Simulation summary

Crystal & Symmetry & Theory & Result \\
\hline
AlIn$_{3}$N$_{4}$ & Cm, #8 & r2SCAN + spin-orbit coupling & energy separation of the spin-split valence bands 0.00 meV; linear spin-splitting coefficient for holes 0.06 eV Å; spin-splitting energy ΔE (CB) 0.00 meV \\
SnAlCuSe$_{4}$ & Imma, #74 & r2SCAN + spin-orbit coupling & energy separation of the spin-split valence bands 0.00 meV; linear spin-splitting coefficient for holes 0.00 eV Å; spin-splitting energy ΔE (CB) 0.00 meV; CB spin-splitting coefficient α 0.00 eV Å \\
Be$_{3}$K$_{4}$O$_{5}$ & C2/c, #15 & r2SCAN + spin-orbit coupling & energy separation of the spin-split valence bands 0.00 meV; linear spin-splitting coefficient for holes 0.00 eV Å; spin-splitting energy ΔE (CB) 0.00 meV; CB spin-splitting coefficient α 0.00 eV Å \\
Bi4NbO8Br & Pbcn & r2SCAN + spin-orbit coupling & energy separation of the spin-split valence bands 0.00 meV; linear spin-splitting coefficient for holes 0.00 eV Å; spin-splitting energy ΔE (CB) 0.00 meV; CB spin-splitting coefficient α 0.00 eV Å \\
BaCa(CO3)2 & C2/c & r2SCAN + spin-orbit coupling & energy separation of the spin-split valence bands 0.00 meV; linear spin-splitting coefficient for holes 0.00 eV Å; spin-splitting energy ΔE (CB) 0.00 meV; CB spin-splitting coefficient α 0.00 eV Å \\
TiO2 & Pnma & r2SCAN + spin-orbit coupling & energy separation of the spin-split valence bands 0.00 meV; linear spin-splitting coefficient for holes 0.00 eV Å; spin-splitting energy ΔE (CB) 0.00 meV; CB spin-splitting coefficient α 0.00 eV Å \\
C$_{13}$H$_{14}$CdCl$_{2}$N$_{2}$ & P2/c, #13 & r2SCAN + spin-orbit coupling & energy separation of the spin-split valence bands 0.00 meV; linear spin-splitting coefficient for holes 0.00 eV Å; spin-splitting energy ΔE (CB) 0.00 meV; CB spin-splitting coefficient α 0.00 eV Å \\
ScAgP$_{2}$S$_{6}$ & P-31c, #163 & r2SCAN + spin-orbit coupling & energy separation of the spin-split valence bands 0.00 meV; linear spin-splitting coefficient for holes 0.00 eV Å; spin-splitting energy ΔE (CB) 0.00 meV; CB spin-splitting coefficient α 0.00 eV Å \\